1. α-aluminium oxide (R-3c, no. 167), Re replacing Al (Re_Al), total magnetization (μB): 1 for q = +3, 2 for q = +2: DD-r²SCAN ΔQ (+3/+2) 1.18 amu^½ Å, largest atom displacement on changing charge state, +3/+2 0.13 Å
2. 4H-carborundum, vacancy–Mg defect pair (V_Si–Mg_Si), Si(k) and Si(k) sites, total magnetization 0 μ_B (q = 0) and 1 μ_B (q = -1), metastable structure at q = 0: DD-r²SCAN (remark: the same atoms are lower as another defect; may be a broken-symmetry spin state) ΔQ (0/-1) 0.92 amu^½ Å, largest atom displacement on changing charge state, 0/-1 0.12 Å
3. baddeleyite-type hafnium dioxide, H–Nb defect pair (H_i–Nb_Hf), total magnetization (μB): 0 for q = 0, 1 for q = -1: r2SCAN ΔQ (0/-1) 1.69 amu^½ Å, largest atom displacement on changing charge state, 0/-1 0.16 Å